Calculated properties

| formula | space group | theory | magnetic moment [μ_B/atom] |
|---|---|---|---|
| Zr6Ni2N | C2/m | r2SCAN | 0.00 |